Computed values

crystal, space group, system, theory, remark, isotropic component of the ¹⁷⁷Hf hyperfine tensor [MHz], ¹⁷⁷Hf anisotropic hyperfine parameter b (A∥ = a + 2b) [MHz]
monoclinic HfO2, P21/c, "S on O's site next to interstitial H, charge 0, spin 1/2, on the O site with 3 Hf at a mean 2.08 Å, about C1 symmetry, nucleus: Hf with 6 O at 2.05 to 2.26 Å, 1 H at 2.36 Å and 1 S at 2.57 Å, 2.36 Å from the atom with the most spin", DD-PBE0 on HSE06 geometries, this charge is never the stable one; the isotropic part lacks core polarization, -8.45, -0.64